Simulation summary

ScInGa$_2$O$_6$ (R3) by BLYP (remark: doubtful: it includes the strain energy of another functional's geometry) → formation energy from the elements -2.14 eV/atom
AgGaSeTe (P4mm) by optB88-vdW (remark: doubtful: it includes the strain energy of another functional's geometry) → formation energy from the elements 0.09 eV/atom
CuScF$_2$Br$_2$ (P4mm) by PBE+D3(BJ) → formation energy from the elements -2.12 eV/atom
MnZnTe2 (R3m) by GGA-PBEsol (remark: not the ground state) → formation energy from the elements -0.13 eV/atom
RbAg$_3$O$_2$ (P$\bar{3}$m1) by PBE+D3 (remark: doubtful: it includes the strain energy of another functional's geometry) → formation energy from the elements -0.28 eV/atom
Ni$_3$InBi (P$\bar{6}$m2) by DFT-LDA → formation energy from the elements 0.13 eV/atom
Ge$_3$Ga$_2$Te$_6$ (R3m) by MS2 (remark: doubtful: it includes the strain energy of another functional's geometry) → formation energy from the elements -0.12 eV/atom
Al4P3As (Amm2) by PBE+D2 (remark: doubtful: it includes the strain energy of another functional's geometry) → formation energy from the elements -0.58 eV/atom